Task: estimate the DFT (PBEsol) result for F3 O4 P1 Pb3 (space group P1).
Answer: formation energy -2.06 eV/atom

Task: estimate the r2SCAN+rVV10 result for ordered Zr<sub>0.5</sub>Ti<sub>0.5</sub>Au<sub>4</sub> (space group P4/m) (remark: doubtful: it includes the strain energy of another functional's geometry).
Answer: formation energy -0.39 eV/atom

Task: estimate the HSE06 hybrid DFT result for CaPd2As4 (space group I4/mmm).
Answer: formation energy -0.48 eV/atom

Task: estimate the optPBE-vdW result for Li1 O8 (space group F222).
Answer: formation energy -0.45 eV/atom

Q: What does r2SCAN+D3(BJ)-ATM give for palmierite-type strontium orthovanadate?
A: The formation energy is -3.16 eV/atom.

Q: What does r2SCAN meta-GGA give for Fe5 Ru1 (space group Cmmm)?
A: The formation energy is 0.03 eV/atom.

Q: What does optB88-vdW give for TiWS3Se (space group P3m1)?
A: The formation energy is -1.07 eV/atom.

Q: What does rev-vdW-DF2 give for C1 Ge2 Pb2 Si1 (space group P3m1) (remark: doubtful: it includes the strain energy of another functional's geometry)?
A: The formation energy is 0.64 eV/atom.

Task: estimate the vdW-DF2 result for C3 V4 (space group C2/m) (remark: doubtful: it includes the strain energy of another functional's geometry).
Answer: formation energy -0.43 eV/atom

Task: estimate the r2SCAN+D3(BJ) result for Cd2Mg2SSe3 (space group P3m1).
Answer: formation energy -1.13 eV/atom

Q: What does DFT-LDA give for Br2 Cd1 Cl1 K1 (space group P2<sub>1</sub>/m) (remark: doubtful: it includes the strain energy of another functional's geometry)?
A: The formation energy is -1.50 eV/atom.

Q: What does HSE06 hybrid DFT give for Be1 Cd1 S1 Se1 (space group R3m)?
A: The formation energy is -0.69 eV/atom.